DFT results

Cs2MgS3 in Pbcm | r²SCAN+rVV10 | magnetization M 0.00 μ_B/atom
Ti29N32 in Pmm2 | r²SCAN | ρ 4.90 g cm⁻³ | energy relative to competing phases 77 meV per atom | crystal binding energy relative to isolated atoms 6.55 eV atom⁻¹ | total density of states (TDOS) at EF 0.36 per eV per atom
thallous arsenate in Pmn21 | HSE06 | atomic volume 22.6 Å^3/atom
Ti3CN in P3112 | r²SCAN | modulus of rigidity (G) 132 GPa | Young's modulus 325 GPa
zinc pyroarsenate in C2/c | HSE06 | calculated Eg (direct) 4.17 eV
gadolinium orthotantalate in P2/c, (11-1) slab | r²SCAN+rVV10 | surface energy 1.13 J m⁻²
nickel monotelluride in P4/nmm | PBEsol | enthalpy of formation -0.18 eV atom⁻¹; vs observed: NiTe (P63/mmc): formation enthalpy -38 kJ/mol, or -0.197 eV/atom (298 K)
Pd2In3Sn in Pn-3m, (221) slab | r²SCAN | surface energy 0.86 J m⁻²